Task: estimate the RPBE//rev-vdW-DF2 result for the reaction MoOCl3* → MoOCl2* + Cl* on Mo(110) precovered with 10.7 O per nm² (1.12 nm² cell) (remark: the layer has a lower arrangement that the search missed; the layer rearranges into a higher form than its reference, and a lower one may exist).
Answer: transition-state energy referenced to the vapour-phase reactant -0.60 eV and transition-state energy relative to that on the clean surface, both referenced to the gas phase 2.40 eV

Q: What does r2SCAN+rVV10//rev-vdW-DF2 give for (CH₃)₂NNH₂(ads) → CH₃N(CH₂)NH₂(ads) + H(ads) on acetylacetonate-covered Ru(0001) (2.5 ligands/nm²) (1.59 nm² cell, acac: acetylacetonate) (remark: the same calculation in rev-vdW-DF2 missed its lab check on clean surfaces' barriers; any barrier to entering the layer is left out)?
A: The transition-state energy referenced to the vapour-phase reactant is -0.86 eV.